First-principles data

Compound	Symmetry	System	Theory	Remark	Result
SnInAu2(001) surface	Pmmn	In-terminated, with 2 Au beneath	r2SCAN meta-GGA	-	surface energy σ 0.72 J/m²
Mg3Hg2Se5	I-4m2	(001) surface, ending in half a plane of Hg over Se and Hg, from the bulk band edges	r²SCAN+rVV10	-	ionisation energy 5.60 eV
ZnCu2SiTe2S2	C2	N substituting for Te	DD-RSH-CAM	-	ε(0/−) − E_v 0.08 eV; E_c − ε(0/−) 2.04 eV
Cu2GaAlSe2S2	C2	N on S's site	r²SCAN with HSE06 band edges	further charges may be stable	ZPL position for electron capture by a center of charge 0 1.71 eV; Franck–Condon shift for electron capture at charge 0 0.12 eV; photoluminescence peak energy for radiative recombination of a conduction-band electron with the defect in charge state 0 1.58 eV; emission FWHM at room temperature for electron capture in charge state 0 0.19 eV